| Crystal | System | Theory | Remark | Lower limit of log_10[R_uptake(Mo(110))/R_uptake(AlN)] at 150 °C | Lower limit of log_10[R_uptake(Mo(110))/R_uptake(AlN)] at 250 °C | Lower limit of log_10[R_uptake(Mo(110))/R_uptake(AlN)] at 350 °C | Upper limit of log10 of the uptake rate on Mo(110) over that on AlN at 150 °C | Upper limit of log10 of the uptake rate on Mo(110) over that on AlN at 250 °C | Upper limit of log10 of the uptake rate on Mo(110) over that on AlN at 350 °C |
|---|---|---|---|---|---|---|---|---|---|
| bare Mo(110) vs. AlN(0001) with every outermost Al atom capped, NH2:NH3 = 3:1 | initial uptake of bis(acetylacetonato)dioxomolybdenum with no inhibitor, precursor pressure of 10 Pa | transition-state theory on rev-vdW-DF2//r2SCAN+rVV10 (no better than guessing on published processes) | this method missed its lab check on sticking probabilities; first steps on ideal surfaces, not a film's selectivity; the limits are for a further step that takes 1 s or no time; this approach missed its lab check on selectivity; uptake on AlN may be too high; uptake on Mo(110) may be too high | 13.8 | 12.7 | 11.9 | 17.0 | 17.5 | 15.9 |